{"compound": "bare C54-TiSi2(001)", "system": "surface Ti atom (bonded to 8 Si, and to I and Hf of the adsorbate; level with the adsorbate-free surface's top heavy atom; one of 2 alike) beside intact adsorbed HfI4, coverage 0.64 per nm²", "method": "RPBE ΔSCF on r2SCAN+rVV10 geometries", "remark": "its lab check passed, but had no case like this; the thin slab distorts; the surface is metastable, as it has a lower form; its calibration, in a metal, may not carry over", "Fermi-referenced Ti 2p3/2 XPS binding energy calibrated to a single measured peak [eV]": 453.89}
{"compound": "bare TiN(100)", "system": "surface Ti atom (bonded to 5 N, and to Cl of the adsorbate; 0.1 Å below the adsorbate-free surface's top heavy atom; one of 3 alike) beside intact adsorbed AlCl3, coverage 0.86 per nm²", "method": "r2SCAN ΔSCF on r2SCAN+rVV10 geometries", "remark": "its lab check passed, but had no case like this; its calibration, in a metal, may not carry over", "Fermi-referenced Ti 2p3/2 XPS binding energy calibrated to a single measured peak [eV]": 454.79}
{"compound": "TiN(111)/o-Hf0.5Zr0.5O2/TiN(111) capacitor", "system": "Ti atom (bonded to 3 N at 2.05 to 2.14 Å, 1 O at 2.19 Å and 1 Hf at 3.46 Å; in the electrode's outer plane that the polarization points away from) in a stack", "method": "r2SCAN ΔSCF", "remark": "atoms' shifts narrowly missed their lab check; one small model of the interface; the stack's own moments are left out", "XPS binding energy of Ti 2p3/2 with respect to the Fermi level, calibrated to a single experimental line [eV]": 454.68, "Ti 2p core-level shift relative to the mean binding energy inside the electrode [eV]": -0.44}
{"compound": "clean anatase TiO2(101)", "system": "surface Ti atom (bonded to 5 O, and to Cl of the adsorbate; 0.7 Å below the adsorbate-free surface's top heavy atom; one of 2 alike) beside reacted MoOCl4 (split into Cl3MoO (on O and Ti) and Cl (on Ti)), at a coverage of 0.86/nm²", "method": "r2SCAN ΔSCF on r2SCAN+rVV10 geometries", "remark": "its lab check passed, but had no case like this; its calibration, in a metal, may not carry over; other products may be lower; less sure for a transition metal in a compound", "Ti 2p3/2 core-level binding energy (CLBE, from the surface's pre-adsorption vacuum level, aligned to one measured peak) [eV]": 463.22}
{"compound": "TiN(001)/monoclinic HfO2(010)/TiN(001) capacitor with excess oxygen (3.7 atoms/nm²)", "system": "added Ti atom (bonded to 6 O at 1.77 to 2.65 Å; 3.2 Å into the monoclinic HfO2(010) from the electrode's outer plane) at Ti on Hf's site (3.2 Å into the monoclinic HfO2(010) from the electrode's outer plane) in a stack", "method": "PBEsol ΔSCF on r2SCAN geometries", "remark": "atoms' shifts narrowly missed their lab check; one small model of the interface; a final state screened by an electron from the metal, up to 1 eV under the poorly screened one", "XPS binding energy of Ti 2p3/2 with respect to the Fermi level, calibrated to a single experimental line [eV]": 457.01, "Ti 2p core-electron binding energy (CEBE) minus its mean inside the electrode without the defect [eV]": 1.58, "Ti 2p initial-state shift with respect to the average binding energy in the electrode interior of the defect-free stack [eV]": 1.47, "contribution of final-state effects to the titanium 2p XPS shift from the mean peak position inside the electrode of the defect-free system [eV]": 0.11}
{"compound": "sandwich of non-crystalline Al2O3 between TiN(001) slabs (oxygen content raised by 5.2 atoms per nm²)", "system": "Ti atom (bonded to 1 O at 1.90 Å and 6 N at 2.10 to 2.35 Å; bonded to the added O; 4.3 Å into the electrode from the electrode's outer plane) at interstitial O (3.2 Å into the electrode from the electrode's outer plane) in a stack", "method": "LAK ΔSCF on r2SCAN geometries", "remark": "atoms' shifts narrowly missed their lab check; one small model of the interface; the stack has a lower, rebuilt form", "XPS binding energy of Ti 2p3/2 with respect to the Fermi level, calibrated to a single experimental line [eV]": 455.19, "Ti 2p core-electron binding energy (CEBE) minus its mean inside the electrode without the defect [eV]": 0.27}
{"compound": "monoclinic ZrO2(010) sandwiched between TiN(001) electrodes", "system": "Ti atom (bonded to 6 N at 2.09 to 2.15 Å; 4.2 Å into the electrode from the electrode's outer plane) in a stack", "method": "r2SCAN ΔSCF", "remark": "atoms' shifts narrowly missed their lab check; one small model of the interface; the stack has a lower, rebuilt form; the stack's own moments are left out", "XPS binding energy of Ti 2p3/2 with respect to the Fermi level, calibrated to a single experimental line [eV]": 455.12, "Ti 2p core-level shift relative to the mean binding energy inside the electrode [eV]": 0.00}